First-principles data

Q: What does PBEsol+SOC give for RhNiCu4 (P4/mmm)?
A: The electronic DOS in a window of about ±0.2 eV centered on the Fermi energy is 0.824 states/eV per atom.

Q: What does r²SCAN give for Co15ReFe16 (Fm-3m)?
A: The electronic DOS in a window of about ±0.4 eV centered on the Fermi energy is 0.475 states/eV per atom, the spin polarization near EF is -37.54 % and the maximum local spin moment is 3.120 Bohr magnetons.

Q: What does HSE give for the (311) surface of Ta (Im-3m) (4.5 Å film)?
A: The electronic DOS in a window of about ±0.2 eV centered on the Fermi energy is 0.747 states/eV per atom.

Q: What does r²SCAN give for the (100) surface of ZrNiCuSi2 (I-4m2) (5.6 Å film)?
A: The nearest-neighbor distance averaged over all atoms is 2.371 Å, the height difference between the highest and lowest nuclei in the film is 4.143 Å and the shortest interatomic distance is 2.227 Å.

Q: What does r2SCAN+SOC give for Mg2Au3Bi (P4/mmm)?
A: The electronic DOS in a window of about ±0.2 eV centered on the Fermi energy is 0.385 states/eV per atom.

Q: What does HSE give for Hf10PtSb5 (C2)?
A: The electronic DOS in a window of about ±0.4 eV centered on the Fermi energy is 0.463 states/eV per atom.

Q: What does PBEsol+DMFT give for Fe4Pt3Ni7 (P4/mmm)?
A: The max. long-lived d moment (PM state) is 2.413 Bohr magnetons and the maximum instantaneous local moment of a d shell is 2.700 Bohr magnetons.

Q: What does SevenNet-0 (machine-learned potential) give for MgZrNi2 (Amm2) (remark: without LO-TO splitting)?
A: The highest-frequency Γ mode without LO–TO splitting is 258 cm⁻¹.

Task: estimate the LDA result for Zr6MnSn2 (P-62m).
Answer: atomic volume 20.3 A^3/atom

Q: What does GGA-PBEsol give for Ga substituting for Si in Ag3SiF7 (Cm) (1 in 4)?
A: The total magnetization of the cell is 0.997 Bohr magnetons and the maximum local spin moment is 0.125 Bohr magnetons.

Q: What does GGA-PBEsol give for an Al atom occupying an In lattice site in SrMg5In2 (Immm) (1 in 6)?
A: The electronic DOS in a window of about ±0.4 eV centered on the Fermi energy is 0.393 states/eV per atom.

Task: estimate the LDA result for a neutral Ge vacancy (site 1 of 6) in Sn4Ge3 (P1) (28-atom cell) (remark: doubtful: a label or description may not fit the structure that was computed).
Answer: electronic DOS in a window of about ±0.4 eV centered on the Fermi energy 0.256 states/eV per atom

Task: estimate the r²SCAN result for an Al atom occupying a Pt lattice site in ZrMnPt2 (I4/mmm) (1 in 16).
Answer: unit-cell parameter a 4.100 Å, unit-cell edge length c 7.840 Å, average of the 12 shortest interatomic distances from the doping site 2.847 Å and per-atom volume change ΔV/V0 0.052 %

Task: estimate the M08-HX result for B4PAsBi2 (R3m) (remark: doubtful).
Answer: calculated energy gap 2.54 eV

Q: What does r2SCAN+D3(BJ)-ATM give for a neutral In-site vacancy (site 1 of 3) in ordered In0.375Ga0.625N (Pm) (32-atom cell)?
A: The total magnetization of the cell is 3 Bohr magnetons and the maximum local spin moment is 0.684 Bohr magnetons.

Q: What does mTASK give for AlGaTe5 (I-4)?
A: The hole effective mass (harmonic mean over directions) is 0.477 mₑ.

Task: estimate the HSE result for a Mn atom occupying a Mo lattice site (site 2 of 2) in Mo2Ru3Co3 (P-6m2) (1 in 6).
Answer: electronic DOS in a window of about ±0.4 eV centered on the Fermi energy 0.438 states/eV per atom

Task: estimate the rev-vdW-DF2 result for Ti2WAl (Fm-3m) (remark: doubtful: the average over energy may be far from the value at the Fermi level itself, and can even change the other way).
Answer: electronic DOS in a window of about ±0.4 eV centered on the Fermi energy 0.686 states/eV per atom

Task: estimate the PET-OMAD-S (machine-learned potential) result for the (10-10) surface of CaVGe3 (P63/mmc) (10.6 Å film).
Answer: surface formation energy 0.92 J/m²

Task: estimate the HSE12s result for a (1 1 0)-oriented RhPdNiAl surface (F-43m) (6.3 Å film).
Answer: electronic DOS in a window of about ±0.2 eV centered on the Fermi energy 0.225 states/eV per atom, spin polarization near EF 11.48 % and maximum local spin moment 1.615 Bohr magnetons

Task: estimate the HSE result for a Nb atom occupying a Zr lattice site in ZrAgCu (P-6m2) (1 in 12) (remark: doubtful).
Answer: substitution energy 0.50 eV

Task: estimate the HSE12 result for a (0 0 1)-oriented scheelite yttrium niobate surface (10.9 Å film).
Answer: valence band maximum below the vacuum level 8.68 eV

Q: What does WC give for Mg substituting for In (next to 2 Ga and 10 In) in In6Ga (C2/m) (1 in 24) (remark: doubtful: it includes the strain energy of another functional's geometry)?
A: The substitution energy is -0.21 eV.

Task: estimate the r²SCAN result for Sc3HfCu2 (P4/mmm).
Answer: electronic DOS in a window of about ±0.4 eV centered on the Fermi energy 0.911 states/eV per atom

Q: What does BLYP give for a (0 0 1)-oriented surface of NaHF2 (sodium bifluoride) (Pnnm) (6.9 Å film)?
A: The valence band maximum below the vacuum level is 8.21 eV.

Q: What does HSE give for CaBi2O6 (P-31m)?
A: The enthalpy of formation is -1.34 eV per atom.

Task: estimate the HISS result for a (0001)-oriented TaNi3 surface (R-3m) (12.8 Å film).
Answer: work function φ 5.07 eV

Q: What does SevenNet-0 (machine-learned potential) give for the (11-20) surface of SrHOBr (P63mc) (4.1 Å film)?
A: The surface formation energy is 0.35 J/m².

Q: What does HSE give for a (1 0 0)-oriented BaZrN2 surface (P4/nmm) (8.3 Å film)?
A: The surface formation energy is 0.97 J/m².

Task: estimate the HSE result for Co substituting for Zn in chalcopyrite ZnSnAs2 (I-42d) (1 in 10) (remark: doubtful: it includes the strain energy of another functional's geometry).
Answer: substitution energy 0.26 eV

Task: estimate the GGA-PBEsol result for Ir4CuAl5 (P4/mmm).
Answer: atomic volume 13.3 A^3/atom

Q: What does GGA-PBEsol give for La substituting for Sr in BaSrAl4 (F-43m) (1 in 4)?
A: The substitution energy is -0.71 eV.